DFT results

- a-In-Ga-Mg-O (In:Ga:Mg = 1:1:1) containing an H_i defect: r²SCAN (remark: a learned potential made the glass; probably too shallow; leaves out levels buried in the valence band) SD over sites of the filled KS level of H, q = -1 0.22 eV